DFT results

Within r²SCAN+rVV10, a strontium(0001)/YNi₂(111) stack is found to have a closest atomic contact across the interface of 2.89 Å.
Within r²SCAN+rVV10, a gold(100)/tetragonal barium titanate (100) stack is found to have a closest atomic contact across the interface of 2.51 Å and an interface dipole potential of 0.825 eV.
Within r²SCAN+rVV10, a PtCoO₂(011̄2)/bismuth dioxide (111̄) stack is found to have a closest atomic contact across the interface of 1.82 Å and an interface dipole potential of -0.0588 eV.
Within r²SCAN+rVV10, P42/mnm CrO2(101) on P63/mmc Ti2AlC(0001) is found to have a closest atomic contact across the interface of 1.88 Å.
Fm-3m Ag(111) on P-31m Li2ZrF6(20-21) was studied in r²SCAN+rVV10, where its closest atomic contact across the interface equals 2.59 Å and its interface dipole potential equals 0.326 eV.
Within r²SCAN+rVV10, a magnesium chloride (0001)/4H silicon carbide (0001)A stack is found to have a closest atomic contact across the interface of 3.18 Å.
a nickel ditelluride (0001)/cadmium bromide (0001) [4H polytype] stack was studied in r²SCAN+rVV10, where its closest atomic contact across the interface equals 3.94 Å and its interface dipole potential equals 0.172 eV.
a ruthenium aluminide (100)/tin dioxide (100) stack, coincidence cell 2 was studied in r²SCAN+rVV10, where its closest atomic contact across the interface equals 1.80 Å and its interface dipole potential equals -1.63 eV.